DFT results

Q: What does DFT (r2SCAN) give for Zr2Mn5Sn3 (space group Pmn21)?
A: The formation energy per atom is -0.16 eV/atom.

Q: What does r2SCAN+U+rVV10 give for NiW2O7 (space group C2/c)?
A: The formation energy per atom is -2.02 eV/atom.

Q: What does r2SCAN+rVV10 give for SrAg3GaSe4 (space group Pca21)?
A: The formation energy per atom is -0.77 eV/atom.

Task: estimate the r2SCAN+U result for Ba2TiF6 (space group Pbca).
Answer: formation energy per atom -3.88 eV/atom

Task: estimate the DFT (r2SCAN) result for K2MgGeTe4 (space group I-42m).
Answer: formation energy per atom -0.86 eV/atom

Task: estimate the DFT (r2SCAN) result for Ba3Zn2O5 (space group Cmce).
Answer: formation energy per atom -2.35 eV/atom

Task: estimate the DFT (r2SCAN) result for Ba2GeSiP4 (space group C2/c).
Answer: formation energy per atom -0.82 eV/atom

Task: estimate the r2SCAN+U result for CaLaMnTaO6 (space group P21).
Answer: formation energy per atom -3.27 eV/atom

Task: estimate the r2SCAN+U result for CaNiO2 (space group Fd-3m).
Answer: formation energy per atom -2.20 eV/atom

Task: estimate the DFT (r2SCAN) result for V2Mn3Ga (space group P-3m1).
Answer: formation energy per atom -0.30 eV/atom

Task: estimate the r2SCAN+rVV10 result for In8P6S3 (space group Imm2).
Answer: formation energy per atom -0.44 eV/atom

Q: What does r2SCAN+U give for NiZrF6 (space group R-3)?
A: The formation energy per atom is -3.39 eV/atom.

Q: What does DFT (r2SCAN) give for K2MnH4 (space group Pnma)?
A: The formation energy per atom is -0.22 eV/atom.

Task: estimate the r2SCAN+U result for NiV2O5 (space group P-1).
Answer: formation energy per atom -2.15 eV/atom

Q: What does DFT (r2SCAN) give for SrAuAs (space group P63/mmc)?
A: The formation energy per atom is -1.06 eV/atom.

Q: What does r2SCAN+rVV10 give for ScAs3S6 (space group R3)?
A: The formation energy per atom is -0.60 eV/atom.

Q: What does r2SCAN+rVV10 give for Hg3Cd4Te6I2 (space group Cm)?
A: The formation energy per atom is -0.39 eV/atom.

Q: What does DFT-PBEsol give for VRuAs (space group Pnma)?
A: The formation energy per atom is -0.34 eV/atom.

Q: What does r2SCAN+rVV10 give for Si3As2S3 (space group Fm-3m)?
A: The formation energy per atom is -0.40 eV/atom.

Q: What does r2SCAN+rVV10 give for CuAsF5 (space group P-1)?
A: The formation energy per atom is -2.04 eV/atom.

Q: What does DFT-PBEsol give for Pd2CoIn (space group I4/mmm)?
A: The formation energy per atom is -0.15 eV/atom.

Task: estimate the DFT (r2SCAN) result for Sr3ZrSe5 (space group C2/m).
Answer: formation energy per atom -2.08 eV/atom

Task: estimate the DFT (LDA) result for CsCl-type RuSi (space group Pm-3m).
Answer: formation energy per atom -0.70 eV/atom
Experiment gives RuSi (phase not stated) a formation enthalpy of -84.5 kJ/mol (298 K).

Task: estimate the r2SCAN+rVV10 result for LiTlBr4 (space group P21/c).
Answer: formation energy per atom -0.94 eV/atom